{"formula": "bare W(110) against amorphous Si3N4 having 4.3 NH2 and 4.3 NH sites per nm²", "case": "initial uptake of MoCl5 after the inhibitor 2,2,6,6-tetramethyl-3,5-heptanedione (enol) (100 Pa; a full layer wherever it stays), precursor at 10 Pa", "xc": "transition-state theory on rev-vdW-DF2//r2SCAN+rVV10 (no better than guessing on published processes)", "remark": "this method missed its lab check on sticking probabilities; first steps on ideal surfaces, not a film's selectivity; one patch of a glass that a learned potential made; the limits are for a further step that takes 1 s or no time; the slab has a lower form; this approach missed its lab check on selectivity; uptake on Si3N4 may be too high; uptake on W(110) may be too high", "lower limit of the common logarithm of the W(110)-to-Si3N4 uptake-rate ratio at 550 °C": 0.4, "upper limit of log10 of the uptake rate on W(110) over that on Si3N4 at 550 °C": 1.4}